Cu4Ti2Zn (space group Immm) by r2SCAN meta-GGA -> electric field gradient Vzz at Ti 2.46 ×10²¹ V/m², ηQ(Ti) 0.33, unsigned quadrupole coupling constant (QCC) of Ti 14.7 MHz, highest pure quadrupole resonance frequency of titanium 3.12 MHz, electric field gradient Vzz at Zn -4.00 ×10²¹ V/m², ηQ(Zn) 0.81
C6H10CuLi2O11 (space group P-1) by r2SCAN+rVV10 -> electric field gradient Vzz at Cu -13.9 ×10²¹ V/m², ηQ(Cu) 0.27, unsigned quadrupole coupling constant (QCC) of Cu 73.9 MHz, highest pure quadrupole resonance frequency of copper 37.4 MHz
CLi3MgO7P (space group P2_1) by r2SCAN meta-GGA -> electric field gradient Vzz at P -1.04 ×10²¹ V/m², ηQ(P) 0.84
Ni7AlSb2P2 (space group I4/mmm) by r2SCAN meta-GGA -> electric field gradient Vzz at Al -0.22 ×10²¹ V/m², ηQ(Al) 0.00, unsigned quadrupole coupling constant (QCC) of Al 0.791 MHz, highest pure quadrupole resonance frequency of aluminum 0.237 MHz, electric field gradient Vzz at Sb 5.03 ×10²¹ V/m², ηQ(Sb) 0.00
InPdY2 (space group P4/mmm) by r2SCAN meta-GGA -> electric field gradient Vzz at In 0.79 ×10²¹ V/m², ηQ(In) 0.00, unsigned quadrupole coupling constant (QCC) of In 14.7 MHz, highest pure quadrupole resonance frequency of indium 2.45 MHz
AlInSc2 (space group P4/mmm) by r2SCAN meta-GGA -> electric field gradient Vzz at Sc 0.59 ×10²¹ V/m², ηQ(Sc) 0.00, unsigned quadrupole coupling constant (QCC) of Sc 3.15 MHz, highest pure quadrupole resonance frequency of scandium 0.675 MHz, electric field gradient Vzz at In -12.3 ×10²¹ V/m², ηQ(In) 0.00
AgCl4RbZn (space group P2_1/m) by r2SCAN+rVV10 -> electric field gradient Vzz at Rb -1.83 ×10²¹ V/m², ηQ(Rb) 0.23, unsigned quadrupole coupling constant (QCC) of Rb 5.90 MHz, highest pure quadrupole resonance frequency of rubidium 2.98 MHz, electric field gradient Vzz at Ag -4.99 ×10²¹ V/m², ηQ(Ag) 0.73
P3Sc3Zr (space group P2_13) by r2SCAN meta-GGA -> electric field gradient Vzz at Zr -0.34 ×10²¹ V/m², ηQ(Zr) 0.00, unsigned quadrupole coupling constant (QCC) of Zr 1.44 MHz, highest pure quadrupole resonance frequency of zirconium 0.433 MHz, electric field gradient Vzz at P 3.29 ×10²¹ V/m², ηQ(P) 0.05
Cu4Pd2Pt (space group Immm) by r2SCAN meta-GGA -> electric field gradient Vzz at Pd 2.11 ×10²¹ V/m², ηQ(Pd) 0.56, unsigned quadrupole coupling constant (QCC) of Pd 33.7 MHz, highest pure quadrupole resonance frequency of palladium 9.59 MHz
Cr2AlB2 (space group Cmmm) by r2SCAN meta-GGA -> electric field gradient Vzz at Cr -1.64 ×10²¹ V/m², ηQ(Cr) 0.77, unsigned quadrupole coupling constant (QCC) of Cr 5.94 MHz, highest pure quadrupole resonance frequency of chromium 3.25 MHz, electric field gradient Vzz at Al -0.75 ×10²¹ V/m², ηQ(Al) 0.41
LaCm3(PO4)4 (space group Cm) by r2SCAN meta-GGA -> electric field gradient Vzz at La -7.26 ×10²¹ V/m², ηQ(La) 0.33, unsigned quadrupole coupling constant (QCC) of La 36.2 MHz, highest pure quadrupole resonance frequency of lanthanum 7.67 MHz
Remeika phase Ca3Rh4Sn13 by r2SCAN meta-GGA -> electric field gradient Vzz at Ca 1.81 ×10²¹ V/m², ηQ(Ca) 0.00, unsigned quadrupole coupling constant (QCC) of Ca 1.79 MHz, highest pure quadrupole resonance frequency of calcium 0.383 MHz, electric field gradient Vzz at Rh 1.73 ×10²¹ V/m², ηQ(Rh) 0.00
orthorhombic silver sulphate (space group Fddd) by r2SCAN meta-GGA -> electric field gradient Vzz at Ag -7.06 ×10²¹ V/m², ηQ(Ag) 0.09, electric field gradient Vzz at S -0.091 ×10²¹ V/m², ηQ(S) 0.91, unsigned quadrupole coupling constant (QCC) of S 0.152 MHz, highest pure quadrupole resonance frequency of sulfur 0.086 MHz
RbMnHP3O10 (space group C2) by r2SCAN+U -> electric field gradient Vzz at Rb 3.71 ×10²¹ V/m², ηQ(Rb) 0.24, unsigned quadrupole coupling constant (QCC) of Rb 12.0 MHz, highest pure quadrupole resonance frequency of rubidium 6.04 MHz
BaCaSi2Zn2 (space group P-3m1) by r2SCAN meta-GGA -> electric field gradient Vzz at Si -0.75 ×10²¹ V/m², ηQ(Si) 0.00
CuF4Tl2 (space group I4/mmm) by r2SCAN+U -> electric field gradient Vzz at Tl -0.46 ×10²¹ V/m², ηQ(Tl) 0.00, electric field gradient Vzz at Cu 26.3 ×10²¹ V/m², ηQ(Cu) 0.00, unsigned quadrupole coupling constant (QCC) of Cu 140 MHz, highest pure quadrupole resonance frequency of copper 69.9 MHz